First-principles data

SiSSe (space group Cmmm, no. 65) was studied in rev-vdW-DF2 (remark: doubtful), where its lattice constant a equals 8.350 Å.

Within DFT (PBEsol), Bi2S2Se (space group Pnnm, no. 58) is found to have a lattice constant a of 5.536 Å, a lattice parameter b of 13.05 Å, a unit-cell parameter c of 4.069 Å, a calculated density of 6.341 g cm⁻³ and a mean nearest-neighbour (NN) spacing of 2.812 Å.

Within HSE06 hybrid DFT, ordered BaSe0.25Te0.75 (space group Cmmm, no. 65) is found to have a lattice constant a of 9.829 Å, a lattice parameter b of 13.89 Å, a unit-cell parameter c of 4.907 Å, a calculated density of 5.012 g cm⁻³ and a mean nearest-neighbour (NN) spacing of 3.438 Å.

Pt3TeS5 (space group Cm, no. 8) ([010] axis strained uniaxially by +3%) was studied in r2SCAN+D3(BJ), where its lattice constant a equals 11.79 Å, its lattice parameter b equals 3.737 Å, its unit-cell parameter c equals 8.181 Å, its calculated density equals 8.139 g cm⁻³, its mean nearest-neighbour (NN) spacing equals 2.416 Å and its shortest Pt–X distance (X in the first shell) equals 2.358 Å.

ordered In0.5Al0.25Ga0.25S (space group Cm, no. 8) (-0.5% (010) biaxial strain) was studied in r2SCAN meta-GGA, where its lattice constant a equals 10.93 Å, its lattice parameter b equals 6.890 Å, its unit-cell parameter c equals 6.078 Å, its calculated density equals 3.962 g cm⁻³, its mean nearest-neighbour (NN) spacing equals 2.394 Å and its shortest S–X distance (X in the first shell) equals 2.221 Å.

AuAg3TeSe (space group R3, no. 146) (+0.8% (0001) biaxial strain) was studied in HSE06 hybrid DFT, where its lattice constant a equals 7.676 Å, its unit-cell parameter c equals 8.714 Å, its calculated density equals 8.147 g cm⁻³, its mean nearest-neighbour (NN) spacing equals 2.635 Å, its shortest Ag–X distance (X in the first shell) equals 2.754 Å and its distance from silver to the furthest atom in its first coordination sphere equals 3.118 Å.

ordered In0.6Ga0.4P0.6As0.4 (space group Imm2, no. 44) (+2% (001) biaxial strain) was studied in HSE06 hybrid DFT, where its lattice constant a equals 4.181 Å, its lattice parameter b equals 4.181 Å, its unit-cell parameter c equals 28.63 Å, its calculated density equals 4.822 g cm⁻³, its mean nearest-neighbour (NN) spacing equals 2.504 Å and its shortest In–X distance (X in the first shell) equals 2.557 Å.

ordered In0.5Ga0.5As0.5Sb0.5 (space group R3m, no. 160) was studied in r2SCAN meta-GGA, where its lattice constant a equals 4.327 Å, its unit-cell parameter c equals 21.41 Å, its calculated density equals 5.471 g cm⁻³ and its mean nearest-neighbour (NN) spacing equals 2.620 Å.

CoMo3 (space group Immm) (+0.5% uniaxial strain along [001]) was studied in r2SCAN meta-GGA, where its lattice constant a equals 3.135 Å, its lattice parameter b equals 4.332 Å, its unit-cell parameter c equals 8.667 Å, its calculated density equals 9.786 g cm⁻³, its mean nearest-neighbour (NN) spacing equals 2.650 Å and its shortest Co–X distance (X in the first shell) equals 2.673 Å.

RuMo2V3 (space group P4/mmm, no. 123) was studied in r2SCAN meta-GGA, where its lattice constant a equals 3.031 Å, its unit-cell parameter c equals 9.138 Å, its calculated density equals 8.818 g cm⁻³ and its mean nearest-neighbour (NN) spacing equals 2.626 Å.

RuVNb4 (space group P4/mmm, no. 123) was studied in r2SCAN meta-GGA, where its lattice constant a equals 3.199 Å, its unit-cell parameter c equals 9.657 Å, its calculated density equals 8.797 g cm⁻³ and its mean nearest-neighbour (NN) spacing equals 2.749 Å.

Ba4AsCl5 (space group Immm, no. 71) was studied in r2SCAN meta-GGA, where its lattice constant a equals 4.816 Å, its lattice parameter b equals 8.627 Å, its unit-cell parameter c equals 17.64 Å, its calculated density equals 3.633 g cm⁻³ and its mean nearest-neighbour (NN) spacing equals 3.139 Å.

VW2S4 (space group C2/m) was studied in r2SCAN meta-GGA, where its lattice constant a equals 13.10 Å, its lattice parameter b equals 3.253 Å, its unit-cell parameter c equals 5.923 Å, its calculated density equals 7.832 g cm⁻³, its mean nearest-neighbour (NN) spacing equals 2.426 Å and its angle β between the conventional lattice vectors a and c equals 113.3 deg.

ordered In0.25Al0.75P0.5Sb0.5 (space group P3m1, no. 156) was studied in r2SCAN meta-GGA, where its lattice constant a equals 4.182 Å, its unit-cell parameter c equals 13.81 Å, its calculated density equals 3.979 g cm⁻³ and its mean nearest-neighbour (NN) spacing equals 2.519 Å.

NbTe (space group P-6m2, no. 187) was studied in r2SCAN meta-GGA, where its lattice constant a equals 3.686 Å, its unit-cell parameter c equals 3.684 Å, its calculated density equals 8.447 g cm⁻³, its mean nearest-neighbour (NN) spacing equals 2.815 Å and its Nb–neighbour distance averaged over the 6 closest atoms equals 2.815 Å.

ordered Sn0.25Ge0.75Se0.75Te0.25 (space group Pm, no. 6) (-2.4% (001) biaxial strain) was studied in r2SCAN+rVV10, where its lattice constant a equals 4.613 Å, its lattice parameter b equals 3.852 Å, its unit-cell parameter c equals 11.26 Å, its calculated density equals 5.820 g cm⁻³, its mean nearest-neighbour (NN) spacing equals 2.618 Å and its shortest Ge–X distance (X in the first shell) equals 2.545 Å.

Within HSE06 hybrid DFT, TaCs3S2Se2 (space group Fmm2, no. 42) (-1% (001) biaxial strain) is found to have a lattice constant a of 10.66 Å, a lattice parameter b of 13.26 Å, a unit-cell parameter c of 8.944 Å, a calculated density of 4.210 g cm⁻³, a mean nearest-neighbour (NN) spacing of 2.756 Å and a shortest S–X distance (X in the first shell) of 2.252 Å.

TiCoSi (space group P4/nmm) (at 10 GPa) was studied in r2SCAN meta-GGA, where its lattice constant a equals 3.540 Å, its unit-cell parameter c equals 5.985 Å, its calculated density equals 5.973 g cm⁻³, its mean nearest-neighbour (NN) spacing equals 2.363 Å, its shortest Si–X distance (X in the first shell) equals 2.261 Å and its distance from silicon to the furthest atom in its first coordination sphere equals 2.261 Å.

WMoPt4 (space group P4/mmm) (+0.8% uniaxial strain along [001]) was studied in r2SCAN meta-GGA, where its lattice constant a equals 2.752 Å, its unit-cell parameter c equals 12.13 Å, its calculated density equals 19.17 g cm⁻³, its mean nearest-neighbour (NN) spacing equals 2.742 Å, its shortest W–X distance (X in the first shell) equals 2.742 Å and its distance from tungsten to the furthest atom in its first coordination sphere equals 2.752 Å.

La6MnZnN2 (space group I4/mmm) (+2.4% biaxial strain in the (110) plane) was studied in DFT (PBEsol), where its lattice constant a equals 5.368 Å, its unit-cell parameter c equals 16.56 Å, its calculated density equals 6.839 g cm⁻³, its mean nearest-neighbour (NN) spacing equals 2.613 Å, its shortest Zn–X distance (X in the first shell) equals 3.203 Å and its distance from zinc to the furthest atom in its first coordination sphere equals 3.203 Å.

Within r2SCAN meta-GGA, B4P3Sb (space group Amm2, no. 38) is found to have a lattice constant a of 3.331 Å, a lattice parameter b of 6.683 Å, a unit-cell parameter c of 9.470 Å, a calculated density of 4.063 g cm⁻³, a mean nearest-neighbour (NN) spacing of 1.991 Å and a shortest Sb–X distance (X in the first shell) of 2.149 Å.

Within r2SCAN meta-GGA, Al5In2P3As4 (space group R3m, no. 160) ([0001] axis strained uniaxially by -4.5%) is found to have a lattice constant a of 4.082 Å, a unit-cell parameter c of 66.20 Å, a calculated density of 3.949 g cm⁻³, a mean nearest-neighbour (NN) spacing of 2.405 Å, a shortest Al–X distance (X in the first shell) of 2.312 Å and a distance from aluminum to the furthest atom in its first coordination sphere of 2.464 Å.

Cd2MgS3 (space group Immm, no. 71) was studied in r2SCAN meta-GGA, where its lattice constant a equals 3.802 Å, its lattice parameter b equals 5.383 Å, its unit-cell parameter c equals 11.43 Å, its calculated density equals 4.901 g cm⁻³, its mean nearest-neighbour (NN) spacing equals 2.662 Å and its shortest Mg–X distance (X in the first shell) equals 2.631 Å.

Within r2SCAN+rVV10, 2H-MoTe2 (+2% (0001) biaxial strain) is found to have a lattice constant a of 3.617 Å, a unit-cell parameter c of 14.06 Å, a calculated density of 7.322 g cm⁻³, a mean nearest-neighbour (NN) spacing of 2.739 Å, a shortest Mo–X distance (X in the first shell) of 2.739 Å and a distance from molybdenum to the furthest atom in its first coordination sphere of 2.739 Å. Experimentally, unstrained MoTe2 (2H, P63/mmc) has a = 3.519, c = 13.964 Å (slightly Te-deficient, MoTe2-x with x 0.01 to 0.1). Experimentally, unstrained MoTe2 (P63/mmc) has a density of 7780 kg/m³.